Task: estimate the LAK on r2SCAN geometries result for a Ga atom (bonded to 4 O; 3.93 Å from the defect) at interstitial H (charge +1; as a hydroxyl; nearest metals Ga at 2.3 Å, Zn at 2.6 Å, Zn at 2.9 Å, Zn at 3.6 Å and Zn at 3.6 Å) in InGaZnO4 (amorphous, low density, 5.53 g/cm³) (remark: such values missed their lab check; a learned potential made the glass; includes a lasting rearrangement of the glass).
Answer: ⁷¹Ga quadrupolar coupling constant C_Q 17.0 MHz